EAM (force field) gives rhombohedral Cu3Ag2Pt [R3m] a C44 of 31.91 GPa, a Poisson's ratio from the Hill-averaged bulk and shear moduli of 0.368, a v_L (polycrystal) of 3.984 km s⁻¹, an isotropic aggregate V_S of 1.821 km s⁻¹ and an elastic-constant Debye temperature T_D of 252.4 K.

MACE-MPA-0 (machine-learned potential) gives rhombohedral Al3Pd4Ti [R-3m] a C44 of 27.45 GPa, a Poisson's ratio from the Hill-averaged bulk and shear moduli of 0.426, a v_L (polycrystal) of 4.627 km s⁻¹, an isotropic aggregate V_S of 1.662 km s⁻¹ and an elastic-constant Debye temperature T_D of 228.5 K.

PET-OMat-S (machine-learned potential) gives Co5Pt3Pd2 [P4/mmm] a C44 of 111.2 GPa and a Poisson's ratio from the Hill-averaged bulk and shear moduli of 0.250.

PET-OMAD-S (machine-learned potential) gives Mg3Y3AuCu2 [P-62m] a C44 of 31.28 GPa, a Poisson's ratio from the Hill-averaged bulk and shear moduli of 0.350, a v_L (polycrystal) of 3.968 km s⁻¹, an isotropic aggregate V_S of 1.906 km s⁻¹ and an elastic-constant Debye temperature T_D of 230.5 K.

PET-MAD-S 1.6 (machine-learned potential) predicts that ScZrRuIn [P4mm] has a C44 of 41.53 GPa, a Poisson's ratio from the Hill-averaged bulk and shear moduli of 0.297, a v_L (polycrystal) of 4.215 km s⁻¹, an isotropic aggregate V_S of 2.267 km s⁻¹ and an elastic-constant Debye temperature T_D of 278.0 K.

SevenNet-l3i5 (machine-learned potential) predicts that MgCd2ZnSe4 [P3m1] has a C44 of 13.87 GPa, a Poisson's ratio from the Hill-averaged bulk and shear moduli of 0.347, a v_L (polycrystal) of 3.806 km s⁻¹, an isotropic aggregate V_S of 1.841 km s⁻¹ and an elastic-constant Debye temperature T_D of 203.7 K.

MACE-MPA-0 (machine-learned potential) gives tetragonal GaIn4As5 [I-4m2] a C44 of 32.75 GPa, a Poisson's ratio from the Hill-averaged bulk and shear moduli of 0.319, a Vickers hardness (empirical model) of 3.334 GPa, a v_L (polycrystal) of 3.974 km s⁻¹, an isotropic aggregate V_S of 2.049 km s⁻¹ and an elastic-constant Debye temperature T_D of 223.5 K.

MACE-MPA-0 (machine-learned potential) predicts that tetragonal Pd4CaP2 [P42/mnm] has a C44 of 39.40 GPa, a Poisson's ratio from the Hill-averaged bulk and shear moduli of 0.368, a v_L (polycrystal) of 4.587 km s⁻¹, an isotropic aggregate V_S of 2.099 km s⁻¹ and an elastic-constant Debye temperature T_D of 278.4 K.

PET-OMat-S (machine-learned potential) gives tetragonal PdCo3 [I4/mmm] a C44 of 105.8 GPa and a Poisson's ratio from the Hill-averaged bulk and shear moduli of 0.289.

PET-OMat-S (machine-learned potential) predicts that trigonal Mo2ZrSiC4 [P3m1] has a C44 of 66.20 GPa, a Poisson's ratio from the Hill-averaged bulk and shear moduli of 0.330, a v_L (polycrystal) of 7.004 km s⁻¹, an isotropic aggregate V_S of 3.530 km s⁻¹ and an elastic-constant Debye temperature T_D of 501.0 K.

PET-OMat-S (machine-learned potential) predicts that tetragonal In2ZnS4 [P-42m] has a C44 of 31.06 GPa, a highest Γ-point phonon frequency of the simulation cell of 313.2 cm-1, a Poisson's ratio from the Hill-averaged bulk and shear moduli of 0.272, a v_L (polycrystal) of 4.154 km s⁻¹, an isotropic aggregate V_S of 2.326 km s⁻¹ and an elastic-constant Debye temperature T_D of 264.5 K.

PET-MAD-S 1.6 (machine-learned potential) gives rhombohedral Sn2Pb3S2Se3 [R3m] a C44 of 38.73 GPa, a Poisson's ratio from the Hill-averaged bulk and shear moduli of 0.291, a v_L (polycrystal) of 3.470 km s⁻¹, an isotropic aggregate V_S of 1.884 km s⁻¹ and an elastic-constant Debye temperature T_D of 207.0 K.

SevenNet-0 (machine-learned potential) predicts that Y2TiInN [P4/mmm] has a C44 of 35.01 GPa and a Poisson's ratio from the Hill-averaged bulk and shear moduli of 0.318.

MACE-MPA-0 (machine-learned potential) predicts that hexagonal La2O3 has a C44 of 55.60 GPa, a Poisson's ratio from the Hill-averaged bulk and shear moduli of 0.358, a v_L (polycrystal) of 4.800 km s⁻¹, an isotropic aggregate V_S of 2.259 km s⁻¹ and an elastic-constant Debye temperature T_D of 297.3 K. In experiments on it, the Debye temperature is 433 K.

PBEsol predicts that cubic GaAgMgCa [F-43m] has a C44 of 31.67 GPa, a Poisson's ratio from the Hill-averaged bulk and shear moduli of 0.315, a v_L (polycrystal) of 4.071 km s⁻¹, an isotropic aggregate V_S of 2.115 km s⁻¹ and an elastic-constant Debye temperature T_D of 257.0 K.

MACE-MPA-0 (machine-learned potential) predicts that BaIn2Ga2 [I4/mmm] has a C44 of 25.95 GPa, a Poisson's ratio from the Hill-averaged bulk and shear moduli of 0.267, a v_L (polycrystal) of 3.147 km s⁻¹, an isotropic aggregate V_S of 1.774 km s⁻¹ and an elastic-constant Debye temperature T_D of 196.6 K.

PET-MAD-S 1.6 (machine-learned potential) predicts that Sr2PtSn6 [P-3m1] has a C44 of 16.84 GPa, a Poisson's ratio from the Hill-averaged bulk and shear moduli of 0.327, a v_L (polycrystal) of 2.921 km s⁻¹, an isotropic aggregate V_S of 1.483 km s⁻¹ and an elastic-constant Debye temperature T_D of 164.6 K.

PBEsol predicts that tetragonal ZnCaSiGeN4 [I-4] has a C44 of 110.1 GPa, a highest Γ-point phonon frequency of the simulation cell of 818.2 cm-1, a ΔE_mix vs. I-4 CaZnSi2N4 and I-4 CaZnGe2N4 of 13.66 meV per atom, a Poisson's ratio from the Hill-averaged bulk and shear moduli of 0.320, a v_L (polycrystal) of 7.160 km s⁻¹ and an isotropic aggregate V_S of 3.687 km s⁻¹.

r2SCAN predicts that tetragonal CdSiP2 [I-42d] has a C44 of 57.89 GPa, a Poisson's ratio from the Hill-averaged bulk and shear moduli of 0.281, a v_L (polycrystal) of 5.945 km s⁻¹, an isotropic aggregate V_S of 3.281 km s⁻¹ and an elastic-constant Debye temperature T_D of 393.0 K. In experiments on it, the Debye temperature is 282 K (chalcopyrite).

MACE-MPA-0 (machine-learned potential) predicts that tetragonal NbSiSb [P4/nmm] has a C44 of 98.74 GPa, a Poisson's ratio from the Hill-averaged bulk and shear moduli of 0.282, a v_L (polycrystal) of 6.352 km s⁻¹, an isotropic aggregate V_S of 3.503 km s⁻¹ and an elastic-constant Debye temperature T_D of 437.0 K.

PBEsol predicts that tetragonal ZrRb2Cl6 [I4/m] has a C44 of 4.52 GPa and a Poisson's ratio from the Hill-averaged bulk and shear moduli of 0.300.

r2SCAN gives γ′-PtFe3N a C44 of 65.73 GPa, a largest local magnetic moment (spin contribution) of 2.851 Bohr magnetons, a Poisson's ratio from the Hill-averaged bulk and shear moduli of 0.349, a v_L (polycrystal) of 5.386 km s⁻¹, an isotropic aggregate V_S of 2.594 km s⁻¹ and an elastic-constant Debye temperature T_D of 385.4 K.

PET-OMat-S (machine-learned potential) predicts that tetragonal Ga3V [I4/mmm] has a C44 of 60.72 GPa, a Poisson's ratio from the Hill-averaged bulk and shear moduli of 0.255, a v_L (polycrystal) of 5.259 km s⁻¹, an isotropic aggregate V_S of 3.014 km s⁻¹ and an elastic-constant Debye temperature T_D of 405.2 K.

PET-OMat-S (machine-learned potential) predicts that rhombohedral Pb5STe4 [R-3m] has a C44 of 31.91 GPa, a Poisson's ratio from the Hill-averaged bulk and shear moduli of 0.291, a v_L (polycrystal) of 2.886 km s⁻¹, an isotropic aggregate V_S of 1.566 km s⁻¹ and an elastic-constant Debye temperature T_D of 161.2 K.